First-principles data

Formula & Space group & Method & Remark & Energy relative to the composition-weighted average of NaInSe$_{2}$ and NaInS$_{2}$ in their P$\bar{3}$m1 forms [meV per atom] \\
\hline
monoclinic In$_{3}$Na$_{3}$Se$_{4}$S$_{2}$ & C2/m & HSE & doubtful: it includes the strain energy of another functional's geometry & 5.804 \\